Computed values

Task: estimate the r2SCAN meta-GGA result for TlY2Zn (Fm-3m).
Answer: E_f -0.42 eV atom⁻¹

Task: estimate the r2SCAN meta-GGA result for VPdAs (P4/nmm).
Answer: E_f -0.39 eV atom⁻¹

Q: What does r2SCAN meta-GGA give for CuKNiO3 (P4122)?
A: The current spin polarization along the optimal direction is 0.0 %, the maximal altermagnetic spin-splitting energy is 0.00 eV, the average altermagnetic spin splitting is 0.000 eV and the altermagnetic (AM) stabilisation energy ΔE = min(E_non-AM) − min(EAM) is -3.4 meV per magnetic atom.

Q: What does HSE06 hybrid DFT give for Ba2BiO6Sb (R-3)?
A: The computed minimum direct energy gap is 4.03 eV and the D_calc is 7.46 g cm⁻³.

Task: estimate the r²SCAN+D4 result for Hg3AlI4 (P-1).
Answer: magnetic moment 0.00 Bohr magnetons per atom

Task: estimate the r2SCAN meta-GGA result for BEuH2Rh4 (Cmmm).
Answer: E_f -0.38 eV atom⁻¹

Q: What does r2SCAN meta-GGA give for silver chromium disulfide (R3m)?
A: The rigidity modulus is 32 GPa and the Young's modulus E is 86 GPa.

Q: What does HSE06 hybrid DFT give for CdMg4Te5 (R3m)?
A: The computed minimum direct energy gap is 2.53 eV.

Task: estimate the r2SCAN meta-GGA result for F2HgRb (I4/mmm).
Answer: magnetic moment 0.00 Bohr magnetons per atom

Task: estimate the r²SCAN+rVV10 result for Cs2F6GeXe (I4/mmm).
Answer: E_f -2.74 eV atom⁻¹

Q: What does r²SCAN+U give for BiCoF6 (P-1)?
A: The D_calc is 5.42 g cm⁻³ and the ΔE vs. competing phases is 51 meV per atom.

Q: What does r2SCAN meta-GGA give for As7Mn6Ni16 (Fm-3m)?
A: The D_calc is 8.33 g cm⁻³, the ΔE vs. competing phases is -2 meV per atom, the cohesive energy (E_coh) is 4.23 eV atom⁻¹ and the density of states at the Fermi energy is 0.42 per eV per atom.

Task: estimate the r²SCAN+rVV10 result for CuLi2P (P63/mmc).
Answer: E_f -0.62 eV atom⁻¹

Task: estimate the r²SCAN+U+rVV10 result for CoH2O3 (P212121).
Answer: computed minimum direct energy gap 1.34 eV

Q: What does HSE06 hybrid DFT give for BiCsK2 (Fm-3m)?
A: The computed minimum direct energy gap is 1.07 eV.

Q: What does r2SCAN meta-GGA give for Bi2Ca7O10 (P2) (no spin)?
A: The D_calc is 4.99 g cm⁻³ and the cohesive energy (E_coh) is 5.16 eV atom⁻¹.